DFT results

Crystal	Symmetry	Case	Theory	Electron effective mass [electron masses]
LuBiO4	P2/c	-	PBEsol	0.22
monoclinic C2H6N4Se2	P21/c	-	rev-vdW-DF2	2.88
triclinic C7H5NS5	P-1	-0.5% [100] uniaxial strain	r2SCAN+D4	1.64
orthorhombic GaIn5P5Sb	Pmm2	-	r2SCAN	0.06
Ga2Al5Sb7	R3m	-	PBEsol	0.09
YScGaN3	Imm2	at 7.5 GPa	r2SCAN	0.37
orthorhombic Cl5La3O4Ti	Pnma	(100)-plane biaxial strain: -2%	PBEsol	2.12
HgI	I4/mmm	-	BEEF-vdW	0.23